CdAlCl$_4$ (C2/m) by HSE06 -> calculated energy gap 3.91 eV
NaNbO$_2$ (P6$_3$/mmc) by HSE06 -> calculated energy gap 2.29 eV